Simulation summary

ZnCdMgO3 (#8) by LDA => theoretical largest energy gap near the Fermi level 0.671 eV, theoretical E_gap (HOMO-LUMO) 0.671 eV
Zn6S5Se (#156) by LDA => theoretical largest energy gap near the Fermi level 1.268 eV, theoretical E_gap (HOMO-LUMO) 1.268 eV
ordered Ge0.5Si2.5N4 (#6), neutral Ge self-interstitial (Ge_{i}), 28-atom supercell by GFN1-xTB (tight binding) (remark: doubtful) => theoretical largest energy gap near the Fermi level 1.018 eV, theoretical E_gap (HOMO-LUMO) 0.950 eV
anatase HfO2 (I41/amd), neutral O vacancy, 30-atom cell by HSE06@PBE => theoretical largest energy gap near the Fermi level 3.784 eV, theoretical E_gap (HOMO-LUMO) 2.383 eV [expt.: undoped HfO2 (phase not stated): band gap = 5.9 eV]
6H-SiC (P63mc), Al substituting for Si (site 3 of 3), 1 in 24 by GGA-PBE => theoretical largest energy gap near the Fermi level 1.863 eV, theoretical E_gap (HOMO-LUMO) 0.000 eV [expt.: undoped SiC (6H, P63mc): band gap = 3.03 eV (300 K)]
Zn4SSe2Te (#156), neutral S self-interstitial (S_{i}), 32-atom supercell by HSE06@PBE => theoretical largest energy gap near the Fermi level 1.241 eV, theoretical E_gap (HOMO-LUMO) 1.241 eV
Sn2S3Se (Ima2) by GGA-PBE => theoretical largest energy gap near the Fermi level 0.817 eV, theoretical E_gap (HOMO-LUMO) 0.817 eV
Al3As2Sb (#156), neutral antisite As on the Sb sublattice (As_{Sb}), 54-atom supercell by HSE => theoretical largest energy gap near the Fermi level 1.554 eV, theoretical E_gap (HOMO-LUMO) 1.554 eV
Sn3Ge2SiN8 (#12), Sb at the Sn position (Sb_{Sn}) (6-fold site), 1 out of 6 by LDA => theoretical largest energy gap near the Fermi level 0.958 eV, theoretical E_gap (HOMO-LUMO) 0.000 eV
Mg2PCl (#160), Se at the Cl position (Se_{Cl}), 1 out of 7 by PBE+D3 => theoretical largest energy gap near the Fermi level 0.598 eV, theoretical E_gap (HOMO-LUMO) 0.000 eV
ordered In0.5Al1.5O3 (#146), N at the O position (N_{O}) (3-fold site), x_N = 16.7% by PBE0 (remark: doubtful) => theoretical largest energy gap near the Fermi level 3.259 eV
Hf3Ti3N4O6 (Amm2), Cl substituting for O (next to 4 Ti), 8.33% Cl by r²SCAN => theoretical largest energy gap near the Fermi level 1.875 eV, theoretical E_gap (HOMO-LUMO) 0.329 eV